Q: What does TASK give for carbon substituting for oxygen together with added fluorine near the amorphous Al₂O₃/amorphous InGaZnO₄ interface (2.8 Å from interface 1 on the amorphous InGaZnO₄ side) (remark: one site in one model; the glass itself may hold the carrier; includes a wider rearrangement of the stack; an unsure charge correction; the same calculation in HSE06 missed its lab check)?
A: The ε(+5/+3) − E_VBM, a-InGaZnO₄ is 1.79 eV.